First-principles data

Formula; Space group; System; Functional; Remark; Result
MgO; -; Fe_{Mg}, overall spin moment 4 μB when the defect charge is 0, 3 μB when it is -1; r²SCAN; "from an extrapolated curve; such values missed their lab check"; "relaxation energy (charge -1, from the geometry of charge 0) 1.12 eV; Huang Rhys factor (charge -1, from the geometry of charge 0) 15"
zinc-blende InP; F-43m; Cr on In's site, net spin 3 μB at charge 0 and 4 μB at charge -1; HISS; such values missed their lab check; "relaxation energy (charge 0, from the geometry of charge -1) 0.22 eV; Huang Rhys factor (charge 0, from the geometry of charge -1) 12; effective phonon energy (charge 0, along the 0/-1 configuration coordinate) 16 meV; relaxation energy (charge -1, from the geometry of charge 0) 0.22 eV; Huang Rhys factor (charge -1, from the geometry of charge 0) 12; effective phonon energy (charge -1, along the 0/-1 configuration coordinate) 17 meV"
diamond cubic Si; Fd-3m; Sn on Si's site next to interstitial F, net spin 1 μB at charge 0 and 0 μB at charge -1, in a metastable form at charge 0; HSE06; "one charge is never the lowest (negative U); such values missed their lab check"; "relaxation energy (charge 0, from the geometry of charge -1) 0.16 eV; Huang Rhys factor (charge 0, from the geometry of charge -1) 6.6; effective phonon energy (charge 0, along the 0/-1 configuration coordinate) 25 meV; relaxation energy (charge -1, from the geometry of charge 0) 0.19 eV; Huang Rhys factor (charge -1, from the geometry of charge 0) 7.3; effective phonon energy (charge -1, along the 0/-1 configuration coordinate) 26 meV"
cubic diamond (C); -; Al_{C}-Va_{C} pair, overall spin moment 2 μB when the defect charge is -1, 1 μB when it is -2; r²SCAN; "from an extrapolated curve; such values missed their lab check"; "relaxation energy (charge -2, from the geometry of charge -1) 0.03 eV; Huang Rhys factor (charge -2, from the geometry of charge -1) 0.34"
monoclinic HfO₂; -; N_{O}-Ta_{Hf} pair, on O bonded to 3 Hf at 2.08 Å on average, magnetization 0 μB per cell at charge +2 and 1 μB per cell at charge +1; HSE06; "one charge is never the lowest (negative U); a lower electronic state was found; such values missed their lab check"; "relaxation energy (charge +2, from the geometry of charge +1) 2.21 eV; relaxation energy (charge +1, from the geometry of charge +2) 3.69 eV"
tetragonal SrTiO₃; I4/mcm; Ru_{Ti}, overall spin moment 3 μB when the defect charge is +1, 2 μB when it is 0; DD-r2SCAN; "depends on the cell's size; may include a distortion of the host itself; such values missed their lab check"; "relaxation energy (charge +1, from the geometry of charge 0) 0.88 eV; Huang Rhys factor (charge +1, from the geometry of charge 0) 17; effective phonon energy (charge +1, along the +1/0 configuration coordinate) 43 meV; relaxation energy (charge 0, from the geometry of charge +1) 0.89 eV; Huang Rhys factor (charge 0, from the geometry of charge +1) 16; effective phonon energy (charge 0, along the +1/0 configuration coordinate) 46 meV"
m-ZrO₂; -; C_{O}, on O bonded to 3 Zr at 2.09 Å on average, magnetization 1 μB per cell at charge +3 and 2 μB per cell at charge +2; DD-r2SCAN; "it has rearranged away from the named sites; one charge is never the lowest (negative U); the spin is unsure; from an extrapolated curve; such values missed their lab check"; relaxation energy (charge +2, from the geometry of charge +3) 3.73 eV
BN; F-43m; Ni on B's site, net spin 3 μB at charge 0 and 2 μB at charge -1; HSE06; such values missed their lab check; "relaxation energy (charge 0, from the geometry of charge -1) 0.45 eV; Huang Rhys factor (charge 0, from the geometry of charge -1) 5.2; effective phonon energy (charge 0, along the 0/-1 configuration coordinate) 71 meV; relaxation energy (charge -1, from the geometry of charge 0) 0.47 eV; Huang Rhys factor (charge -1, from the geometry of charge 0) 5.2; effective phonon energy (charge -1, along the 0/-1 configuration coordinate) 74 meV"
HfZrO4; Pc; Mg on Hf's site next to a vacancy of O, on the O site with 2 Hf + 1 Zr neighbours at a mean 2.11 Å, net spin 0 μB at charge +2 and 1 μB at charge +1; DD-r2SCAN; "one charge is never the lowest (negative U); from an extrapolated curve; such values missed their lab check"; "relaxation energy (charge +2, from the geometry of charge +1) 2.84 eV; relaxation energy (charge +1, from the geometry of charge +2) 4.57 eV"
wurtzite AlN; P63mc; Si on Al's site next to a vacancy of N, net spin 0 μB at charge 0 and 1 μB at charge -1; r²SCAN; such values missed their lab check; "relaxation energy (charge 0, from the geometry of charge -1) 0.79 eV; Huang Rhys factor (charge 0, from the geometry of charge -1) 15; effective phonon energy (charge 0, along the 0/-1 configuration coordinate) 45 meV; relaxation energy (charge -1, from the geometry of charge 0) 0.79 eV; Huang Rhys factor (charge -1, from the geometry of charge 0) 14; effective phonon energy (charge -1, along the 0/-1 configuration coordinate) 47 meV"
cubic Y₂O₃; Ia3̄; Co_{Y}, on Y bonded to 6 O at 2.28 Å on average, magnetization 4 μB per cell at charge 0 and 3 μB per cell at charge -1; DD-r2SCAN; such values missed their lab check; "relaxation energy (charge 0, from the geometry of charge -1) 1.23 eV; Huang Rhys factor (charge 0, from the geometry of charge -1) 23; effective phonon energy (charge 0, along the 0/-1 configuration coordinate) 50 meV; relaxation energy (charge -1, from the geometry of charge 0) 1.30 eV; Huang Rhys factor (charge -1, from the geometry of charge 0) 27; effective phonon energy (charge -1, along the 0/-1 configuration coordinate) 44 meV"
wurtzite ZnO; P63mc; In on Zn's site next to a vacancy of O, net spin 0 μB at charge +3 and 1 μB at charge +2, in a metastable form at charge +2; DD-r2SCAN; "one charge is never the lowest (negative U); the pair isn't bound at some charges; such values missed their lab check"; relaxation energy (charge +3, from the geometry of charge +2) 1.52 eV